## Hf2WMn3 in R-3m
r²SCAN results
free-carrier plasma frequency: 3.64 eV
square root of the mean-square Fermi velocity: 4.37 ×10⁵ m/s
ρ·λ: 17.0 ×10⁻¹⁶ Ω m²
ω_p,min: 3.25 eV
plasma frequency along the direction where it is highest: 4.31 eV
figure of merit ρλ along the optimal transport axis: 12.4 ×10⁻¹⁶ Ω m²

## BaNiCuGe2 in I-4m2
r²SCAN results
free-carrier plasma frequency: 4.60 eV
square root of the mean-square Fermi velocity: 5.47 ×10⁵ m/s
ρ·λ: 13.2 ×10⁻¹⁶ Ω m²
ω_p,min: 3.29 eV
plasma frequency along the direction where it is highest: 5.13 eV
figure of merit ρλ along the optimal transport axis: 10.5 ×10⁻¹⁶ Ω m²

## TiNi12 in I4/mmm
r²SCAN results
mean net atomic charge of Ti from Bader analysis: 1.60 e
mean net atomic charge of Ni from Bader analysis: -0.13 e

## Sc2HfAlN in P4/mmm
r²SCAN results
V_zz(Sc): -7.11 ×10²¹ V/m²
asymmetry parameter of the electric field gradient at Sc: 0.30
magnitude of the Sc quadrupole coupling constant: 37.8 MHz
highest nuclear quadrupole resonance frequency of scandium: 8.02 MHz
V_zz(Hf): -46.8 ×10²¹ V/m²
asymmetry parameter of the electric field gradient at Hf: 0.00

## Li2CdSiS4 in I-4
r²SCAN results
splitting of the top two valence bands: 0.01 eV

## Ba2AuGa3Ge4 in P-4m2
r²SCAN results
reflectivity (450 nm): 55 %
reflectivity (550 nm): 56 %
reflectivity (633 nm): 55 %
reflectivity (650 nm): 55 %

## Mg2SnSiP4 in I-4
r²SCAN results
average volume of magnesium atoms by Bader partitioning: 6.9 Å^3
average volume of tin atoms by Bader partitioning: 22.2 Å^3
average volume of silicon atoms by Bader partitioning: 8.9 Å^3
average volume of phosphorus atoms by Bader partitioning: 34.6 Å^3

## LiSr2B5O10 in P21/m
r²SCAN results
ΔE_f: -2.84 eV per atom

## Ca2InAlF8 in P2/m
r²SCAN results
electron effective mass m*: 0.84 mₑ

## ScIrGe in P4/nmm
r²SCAN results
maximum ρλ over the transport axes: 35.2 ×10⁻¹⁶ Ω m²

## Y2ZnB2 in Cmmm
r²SCAN results
magnetic moment: 0.11 Bohr magnetons per atom

## Co2IrSb6 in P-31m
r²SCAN results
per-atom electron population of the occupied Sb(5p) states: 3.2
mean energy of the filled antimony 5p states measured from the Fermi level: -3.05 eV